Formula & Space group & Case & Functional & Remark & Surface energy [J m-2] & measured \\
\hline
BiSF & P4/nmm & (211) surface & DFT-PBEsol & - & 0.4 & - \\
BiZnAlS4 & P4/nnc & (100) surface & r2SCAN+rVV10 & perhaps lowered by a distortion & 0.4 & - \\
tetragonal Be$_2$Pt$_2$Ca(116) surface & I4/mmm, no. 139 & - & DFT-r2SCAN & - & 1.4 & - \\
BeTa2SiO8 & I-4m2 & (100) surface & DFT-r2SCAN & - & 1.1 & - \\
Mg2Ti6Zn & I4/mmm & (001) surface & r2SCAN+rVV10 & - & 1.1 & - \\
monoclinic LaBN$_2$(100) surface & P2$_1$, no. 4 & - & DFT-r2SCAN & - & 1.0 & - \\
tetragonal Nb$_7$Zr(103) surface & P4/mmm, no. 123 & - & DFT-r2SCAN & - & 2.2 & - \\
triclinic ZrHf$_7$O$_{16}$(010) surface & P1, no. 1 & - & DFT-r2SCAN & - & 1.4 & - \\
orthorhombic In$_2$Na$_9$KO$_8$(010) surface & Pnma, no. 62 & a different cut & DFT-r2SCAN & may be polar & 1.0 & - \\
orthorhombic Hg$_4$Se$_3$S(110) surface & Pmn2$_1$, no. 31 & - & r2SCAN+rVV10 & - & 0.2 & - \\
SiO2 & I-43m & (211) surface & DFT-r2SCAN & may be polar & 1.5 & SiO2 (phase not stated): mean surface energy 0.287 J/m² (surface free energy in vacuo) \\
Ca6CuSn2N & Fm-3m & (211) surface & DFT-r2SCAN & - & 0.8 & - \\